Simulation summary

| Compound | Space group | System | Theory | Remark | Substitution energy [eV] |
|---|---|---|---|---|---|
| Al$_{3}$Ni$_{5}$ | #65 | substitutional palladium impurity at the nickel site (next to 6 Al and 6 Ni), sublattice concentration 1/20 | HSE06 | - | -0.5 |
| IrScBa$_{2}$O$_{6}$ | #225 | substitutional bromine impurity at the oxygen site, sublattice concentration 1/18 | optPBE-vdW | doubtful: it includes the strain energy of another functional's geometry | 3.7 |
| ZnYMg | #157 | substitutional aluminum impurity at the magnesium site, sublattice concentration 1/9 | PET-OMat-S (machine-learned potential) | - | -0.5 |
| Mo$_{7}$Nb$_{9}$ | #221 | substitutional zirconium impurity at the niobium site (next to 8 Nb), sublattice concentration 1/18 | r²SCAN+SOC | doubtful: it includes the strain energy of another functional's geometry | 0.6 |
| Zn$_{3}$Cd$_{2}$MgTe$_{6}$ | #6 | substitutional mercury impurity at the zinc site (site 3 of 3), sublattice concentration 1/12 | HSE06 | - | 0.6 |
| Sn$_{3}$CuPd$_{12}$ | #123 | substitutional germanium impurity at the tin site (site 1 of 2), sublattice concentration 1/6 | r²SCAN | - | 0.4 |
| cubic zirconium trialuminide | - | substitutional vanadium impurity at the zirconium site, sublattice concentration 1/8 | HSE06 | doubtful: it includes the strain energy of another functional's geometry | 1.8 |
| VTeSe$_{4}$ | #12 | substitutional antimony impurity at the tellurium site, sublattice concentration 1/6 | r²SCAN+D3(BJ) | - | -0.7 |
| 1T-tantalum disulfide | - | substitutional lead impurity at the tantalum site, sublattice concentration 1/18 | r²SCAN+rVV10 | - | 3.7 |
| kagome-staircase nickel orthovanadate | - | substitutional copper impurity at the nickel site (site 2 of 2), sublattice concentration 1/6 | vdW-DF-cx | doubtful: it includes the strain energy of another functional's geometry | 0.8 |
| CoSn2 | I4/mcm | Cu substituting for Co, 1 in 8 | HSE06 | - | -0.2 |
| CoRhSrSi$_{2}$ | #119 | substitutional nickel impurity at the silicon site, sublattice concentration 1/10 | rVV10 | doubtful: it includes the strain energy of another functional's geometry | 1.7 |
| RbSO4F | P-1 | Cl substituting for O (ClO) (site 4 of 4), 1 in 16 | r²SCAN | - | 0.3 |
| PtAg$_{2}$F$_{6}$ | #148 | substitutional zinc impurity at the silver site, sublattice concentration 1/8 | SCAN+rVV10 | doubtful: it includes the strain energy of another functional's geometry | -0.8 |
| Ca5Ir3O12 | P-62m | Mn substituting for Ir, 1 in 6 | r²SCAN+rVV10 | doubtful: the cells may be in different spin or electronic states, so their differences needn't come from the stated change | -4.3 |
| ordered Ga$_{0.25}$Al$_{0.75}$Sb | #25 | substitutional tellurium impurity at the antimony site (next to 3 Al and 1 Ga), sublattice concentration 1/16 | HSE06 | - | 0.8 |
| Ni3Ti-type Pt$_{3}$Ti | - | substitutional sodium impurity at the titanium site (site 2 of 2), sublattice concentration 1/8 | PET-OMat-S (machine-learned potential) | - | 2.5 |
| L1₁-ordered CuPt | - | substitutional aluminum impurity at the copper site, sublattice concentration 1/16 | PET-MAD-S 1.6 (machine-learned potential) | - | -1.8 |
| fluorite-type cobalt disilicide | #225 | substitutional rhenium impurity at the silicon site, sublattice concentration 1/16 | HSE06 | - | 0.8 |
| Zr$_{2}$Hf$_{2}$S$_{7}$Se | #156 | substitutional phosphorus impurity at the sulfur site (site 1 of 7), sublattice concentration 1/28 | r²SCAN+D3(BJ)-ATM | - | 3.0 |
| Cr$_{3}$Cu$_{2}$SbS$_{8}$ | #166 | substitutional iron impurity at the copper site, sublattice concentration 1/4 | r²SCAN | - | 0.0 |
| ZnCd$_{6}$S$_{7}$ | #22 | substitutional mercury impurity at the cadmium site (site 1 of 3), sublattice concentration 1/12 | SevenNet-0+D3(BJ) (machine-learned potential) | - | 1.0 |
| CdO | Fm-3m | Cu substituting for Cd, 1 in 16 | HSE06 | - | 1.4 |
| Co$_{8}$NbTi$_{3}$ | #8 | substitutional tantalum impurity at the titanium site (next to 12 Co and 4 Ti), sublattice concentration 1/9 | PET-OMAD-S (machine-learned potential) | - | 0.2 |
| NiSi2 | Fm-3m | Rh substituting for Ni, 1 in 8 | HSE06 | - | -1.0 |
| Al$_{6}$Cu$_{2}$Ru | #164 | substitutional lithium impurity at the copper site, sublattice concentration 1/8 | PET-OMAD-S (machine-learned potential) | - | 1.1 |
| CaYO2Cl | C2/m | I substituting for Cl, 1 in 6 | SevenNet-l3i5+D3(BJ) (machine-learned potential) | - | 1.0 |
| BaSr3Ti4O12 | P4/mmm | K substituting for Sr (site 1 of 2), 1 in 6 | PET-OMat-S (machine-learned potential) | - | 3.8 |
| A15 IrCr$_{3}$ | - | substitutional titanium impurity at the iridium site, sublattice concentration 1/8 | optB88-vdW | doubtful: it includes the strain energy of another functional's geometry | 0.3 |
| In$_{5}$Sc$_{3}$ | #65 | substitutional gallium impurity at the indium site (site 3 of 3), sublattice concentration 1/20 | LDA | doubtful: it includes the strain energy of another functional's geometry | 0.0 |
| AlGa$_{2}$Pt$_{2}$ | #164 | substitutional silicon impurity at the gallium site, sublattice concentration 1/18 | HSE06 | - | 0.5 |
| Na2AgP | Cmcm | Ca substituting for Na, 1 in 16 | MACE-MPA-0 (machine-learned potential) | - | -1.0 |